We ran LAK on r²SCAN geometries on an In atom (bonded to 5 O at 2.00 to 2.29 Å) in non-crystalline In-Zn oxide of metal composition In:Zn = 5:1 (defect-free, melt-quenched sample 5) (remark: such values missed their lab check, which had only other elements; a learned potential made the glass) and found that its ¹¹⁵In quadrupolar coupling constant C_Q is -310 MHz.
We ran r2SCAN on an In atom (bonded to 6 O; 2.63 Å from the defect) at interstitial H (charge -1; as a hydroxyl; nearest metals In at 2.6 Å, In at 2.6 Å, In at 2.7 Å, In at 2.8 Å and In at 3.1 Å) in amorphous In-Ga-Zn-O (In:Ga:Zn = 10:1:1) (remark: such values missed their lab check, which had only other elements; a learned potential made the glass; it may ionize in a larger cell; metals trap two of the electrons, and in HSE06 such forms are almost never as stable as charge +1; the sign means little, as η is near 1) and found that its ¹¹⁵In quadrupolar coupling constant C_Q is 119 MHz and its electric-field-gradient (EFG) asymmetry η is 0.97.
We ran HSE06 on r²SCAN geometries on an In atom (neighbours O at 2.06, 2.06, 2.07 and 2.17 Å; nearest metal Ga at 3.15 Å; 2.32 Å from the defect) at an O vacancy (charge +2; the missing O was bonded to 2 In and 1 Ga; nearest metals Ga at 2.0 Å, In at 2.3 Å, In at 2.6 Å, Ga at 2.9 Å and Ga at 3.7 Å) in non-crystalline In-Ga oxide of metal composition In:Ga = 2:1 (remark: such values missed their lab check, which had only other elements; a learned potential made the glass) and found that its ¹¹⁵In quadrupolar coupling constant C_Q is 229 MHz and its electric-field-gradient (EFG) asymmetry η is 0.35.
When an In atom (bonded to 6 O; 3.99 Å from the defect) at an O vacancy holding two H (charge 0; as two H on metals; the missing O was bonded to 3 In and 1 Zn; nearest metals In at 1.7 Å, Zn at 2.3 Å, In at 2.4 Å, In at 2.7 Å and In at 3.6 Å) in non-crystalline In-Zn oxide of metal composition In:Zn = 1:3 is calculated with HSE06 on r²SCAN geometries (remark: such values missed their lab check, which had only other elements; a learned potential made the glass), the ¹¹⁵In quadrupolar coupling constant C_Q is -179 MHz.
We ran r2SCAN on an In atom (bonded to 6 O; 3.63 Å from the defect) at an O vacancy holding one H (charge +1; as H on metal; the missing O was bonded to 2 In and 1 Zn; nearest metals Zn at 1.8 Å, In at 2.1 Å, In at 2.6 Å, In at 3.7 Å and Zn at 3.8 Å) in amorphous In-Zn oxide (In:Zn = 2:1) (remark: such values missed their lab check, which had only other elements; a learned potential made the glass; includes a lasting rearrangement of the glass) and found that its ¹¹⁵In quadrupolar coupling constant C_Q is -218 MHz and its electric-field-gradient (EFG) asymmetry η is 0.31.
We ran LAK on r²SCAN geometries on an In atom (bonded to 5 O and 1 H; to 6 O without the defect; 2.08 Å from the defect) at an O vacancy holding one H (charge +1; as H on metal; the missing O was bonded to 2 In, 1 Ga and 1 Zn; nearest metals Ga at 1.6 Å, Zn at 2.1 Å, In at 2.4 Å, In at 2.5 Å and Ga at 3.2 Å) in amorphous In-Ga-Zn oxide (In:Ga:Zn = 4:1:1) (remark: such values missed their lab check, which had only other elements; a learned potential made the glass) and found that its ¹¹⁵In quadrupolar coupling constant C_Q is -157 MHz.
We ran r²SCAN with semicore states on an In atom (bonded to 6 O at 2.08 to 2.34 Å) in amorphous In-Ga oxide (In:Ga = 1:5) (defect-free, quenched sample 8) (remark: such values missed their lab check, which had only other elements; a learned potential made the glass) and found that its ¹¹⁵In quadrupolar coupling constant C_Q is 255 MHz.
We ran HSE06 on r²SCAN geometries on an In atom (bonded to 5 O; 2.65 Å from the defect) at interstitial H (charge +1; as a hydroxyl; nearest metals Zn at 2.5 Å, In at 2.7 Å, Zn at 3.0 Å, Zn at 3.1 Å and Ga at 3.4 Å) in amorphous InGaZnO4 of low density (5.24 g/cm³) (remark: such values missed their lab check, which had only other elements; a learned potential made the glass; includes a lasting rearrangement of the glass) and found that its ¹¹⁵In quadrupolar coupling constant C_Q is -209 MHz.
When an In atom (bonded to 6 O; 3.57 Å from the defect) at an O vacancy (charge 0; the missing O was bonded to 2 In and 2 Zn; nearest metals In at 1.4 Å, Zn at 1.7 Å, In at 2.6 Å, Zn at 2.7 Å and Zn at 3.0 Å) in amorphous In-Zn oxide (In:Zn = 1:1) is calculated with HSE06 on r²SCAN geometries (remark: such values missed their lab check, which had only other elements; a learned potential made the glass; it may ionize in a larger cell), the ¹¹⁵In quadrupolar coupling constant C_Q is -192 MHz.
When an In atom (bonded to 5 O; 3.72 Å from the defect) at an O vacancy (charge +2; the missing O was bonded to 3 In; nearest metals In at 2.0 Å, In at 2.1 Å, In at 2.2 Å, In at 3.4 Å and In at 3.6 Å) in amorphous form of In₂O₃ is calculated with LAK on r²SCAN geometries (remark: such values missed their lab check, which had only other elements; a learned potential made the glass), the ¹¹⁵In quadrupolar coupling constant C_Q is -112 MHz.
When an In atom (bonded to 6 O; 3.75 Å from the defect) at interstitial H (charge -1; as H on metal; nearest metals In at 1.8 Å, In at 2.2 Å, Ga at 3.0 Å, Zn at 3.6 Å and In at 3.7 Å) in amorphous In-Ga-Zn-O (In:Ga:Zn = 3:2:1) is calculated with r2SCAN (remark: such values missed their lab check, which had only other elements; a learned potential made the glass; usually not the lowest form at this charge; includes a lasting rearrangement of the glass), the ¹¹⁵In quadrupolar coupling constant C_Q is 294 MHz and the electric-field-gradient (EFG) asymmetry η is 0.25.
When an In atom (bonded to 5 O; to 6 O without the defect; 2.21 Å from the defect) at an O vacancy (charge +2; the missing O was bonded to 3 In; nearest metals In at 2.2 Å, In at 2.5 Å, In at 3.1 Å, Ga at 3.5 Å and In at 3.5 Å) in amorphous In-Ga-Zn oxide (In:Ga:Zn = 3:1:1) is calculated with HSE06 on r²SCAN geometries (remark: such values missed their lab check, which had only other elements; a learned potential made the glass), the ¹¹⁵In quadrupolar coupling constant C_Q is -158 MHz.
When an In atom (neighbours O at 2.06, 2.13, 2.16 and 2.19 Å; H at 1.87 Å; nearest metal Ga at 3.14 Å; 1.87 Å from the defect) at interstitial H (charge -1; as H on metal; nearest metals In at 1.9 Å, In at 2.0 Å, Ga at 2.7 Å, In at 3.2 Å and In at 3.2 Å) in non-crystalline In-Ga oxide of metal composition In:Ga = 3:1 is calculated with r2SCAN (remark: such values missed their lab check, which had only other elements; a learned potential made the glass; usually not the lowest form at this charge; includes a lasting rearrangement of the glass; the sign means little, as η is near 1), the ¹¹⁵In quadrupolar coupling constant C_Q is 317 MHz and the electric-field-gradient (EFG) asymmetry η is 0.96.
We ran LAK on r²SCAN geometries on an In atom (with a share of the trapped electrons; neighbours O at 2.10, 2.21, 2.22 and 2.64 Å; nearest metal Zn at 2.60 Å; 1.75 Å from the defect) at an O vacancy with one H 3.1 Å away (charge -1; as H on metal; the missing O was bonded to 2 Ga and 1 Zn; the metals nearest to the vacant site are In at 1.8 Å, Zn at 2.1 Å, Ga at 2.7 Å, In at 3.0 Å and Ga at 3.1 Å) in amorphous In-Ga-Zn-O (In:Ga:Zn = 1:1:2) (remark: such values missed their lab check, which had only other elements; a learned potential made the glass; it may ionize in a larger cell; metals trap two of the electrons, and in HSE06 such forms are almost never as stable as charge +1; the sign means little, as η is near 1) and found that its ¹¹⁵In quadrupolar coupling constant C_Q is -314 MHz and its electric-field-gradient (EFG) asymmetry η is 0.93.
When an In atom (bonded to 6 O; 3.29 Å from the defect) at an O vacancy with two H 4.3 Å away (charge 0; as two H on metals; the missing O was bonded to 4 In; the metals nearest to the vacant site are In at 2.2 Å, In at 2.7 Å, In at 2.7 Å, In at 2.9 Å and Zn at 3.0 Å) in amorphous In-Zn oxide (In:Zn = 1:2) is calculated with r2SCAN (remark: such values missed their lab check, which had only other elements; a learned potential made the glass; includes a lasting rearrangement of the glass), the ¹¹⁵In quadrupolar coupling constant C_Q is -221 MHz and the electric-field-gradient (EFG) asymmetry η is 0.58.
We ran r2SCAN on an In atom (bonded to 6 O; 3.95 Å from the defect) at an O vacancy holding one H (charge +1; as H on metal; the missing O was bonded to 2 In and 2 Zn; nearest metals In at 1.9 Å, Zn at 2.0 Å, Zn at 2.4 Å, In at 2.6 Å and Ga at 3.5 Å) in amorphous In-Ga-Zn-O (In:Ga:Zn = 5:1:3) (remark: such values missed their lab check, which had only other elements; a learned potential made the glass) and found that its ¹¹⁵In quadrupolar coupling constant C_Q is 192 MHz and its electric-field-gradient (EFG) asymmetry η is 0.40.
When an In atom (bonded to 5 O and 1 H; to 5 O without the defect; 2.00 Å from the defect) at an O vacancy with one H 2.1 Å away (charge -1; as H on metal; the missing O was bonded to 2 In and 2 Zn; the metals nearest to the vacant site are In at 1.4 Å, Zn at 2.2 Å, Zn at 2.6 Å, Zn at 2.7 Å and In at 2.7 Å) in amorphous In-Ga-Zn-O (In:Ga:Zn = 5:1:6) is calculated with r2SCAN (remark: such values missed their lab check, which had only other elements; a learned potential made the glass; the structure isn't a minimum in HSE06; it may ionize in a larger cell; metals trap two of the electrons, and in HSE06 such forms are almost never as stable as charge +1; the sign means little, as η is near 1), the ¹¹⁵In quadrupolar coupling constant C_Q is 105 MHz and the electric-field-gradient (EFG) asymmetry η is 0.99.
When an In atom (bonded to 5 O at 2.06 to 2.32 Å) in non-crystalline In-Ga oxide of metal composition In:Ga = 1:2 (defect-free, melt-quenched sample 3) is calculated with r²SCAN with semicore states (remark: such values missed their lab check, which had only other elements; a learned potential made the glass), the ¹¹⁵In quadrupolar coupling constant C_Q is -149 MHz.
We ran HSE06 on r²SCAN geometries on an In atom (bonded to 6 O; 2.67 Å from the defect) at interstitial H (charge +1; as a hydroxyl; nearest metals Zn at 2.4 Å, Ga at 2.6 Å, In at 2.7 Å, Ga at 2.9 Å and Ga at 3.3 Å) in amorphous In-Ga-Zn-O (In:Ga:Zn = 1:4:1) (remark: such values missed their lab check, which had only other elements; a learned potential made the glass) and found that its ¹¹⁵In quadrupolar coupling constant C_Q is -68 MHz.
When an In atom (bonded to 5 O at 2.08 to 2.31 Å) in amorphous In-Ga-Zn-O (In:Ga:Zn = 2:3:1) (defect-free, melt-quenched sample 8) is calculated with LAK on r²SCAN geometries (remark: such values missed their lab check, which had only other elements; a learned potential made the glass), the ¹¹⁵In quadrupolar coupling constant C_Q is -181 MHz.
When an In atom (bonded to 5 O; 3.36 Å from the defect) at an O vacancy (charge 0; the missing O was bonded to 3 Ga; nearest metals Ga at 1.5 Å, Ga at 1.6 Å, Ga at 2.4 Å, In at 3.4 Å and Ga at 3.4 Å) in amorphous In-Ga oxide (In:Ga = 1:1) is calculated with HSE06 on r²SCAN geometries (remark: such values missed their lab check, which had only other elements; a learned potential made the glass), the ¹¹⁵In quadrupolar coupling constant C_Q is 280 MHz.